Calculated properties

r2SCAN meta-GGA predicts that tetragonal K2TlTaSe4 (I-42m, no. 121) ((001) plane strained biaxially by -3.6%, remaining dimensions unchanged) has a lowest zone-center optical phonon frequency (negative if imaginary) of 41.70 cm^-1, an average high-frequency dielectric constant of 5.334, a mean long-wavelength refractive index of 2.309 and an optical anisotropy Δn (ne − no) of 0.355.
HSE12s predicts that cubic ScZnIn (F-43m, no. 216) has a density of electronic states g(E) within roughly 0.2 eV on either side of the Fermi level of 0.192 states/eV per atom, an avg. Fermi velocity vF of 4.875 10⁵ m/s, a Voigt–Reuss–Hill shear modulus of 46.41 GPa, a Hill Young's modulus EH of 113.8 GPa, a C11 of 121.7 GPa and a C12 of 42.96 GPa.
r2SCAN meta-GGA gives rhombohedral Bi2ScAlO6 (R3, no. 146) a K0 of 116 GPa.
PET-OMAD-S (machine-learned potential) gives TaW2MoP4 (P3m1) a Voigt–Reuss–Hill shear modulus of 118.2 GPa, a Hill Young's modulus EH of 301.7 GPa, a C11 of 305.2 GPa, a C12 of 132.5 GPa, a C13 of 192.7 GPa and a C33 of 444.3 GPa.